Simulation summary

spinel Mn2TiO4 in Fd-3m, #227 by LDA (remark: not the ground state) => magnetic moment 1.4 μB per atom; vs experiment: saturation moment per atom 0.071 μB (β)
cubic Cs3AlF6, (110)-oriented surface, 13.0-Å-thick slab by SevenNet-l3i5 (machine-learned potential) => surface energy 0.3 J/m²